formula & symmetry & functional & remark & direction-averaged hole mass m_h (harmonic mean) [m0] \\
\hline
tetragonal ZrGeO4 & P4/nbm, tetragonal & r²SCAN+D3(BJ) & doubtful & 2.143 \\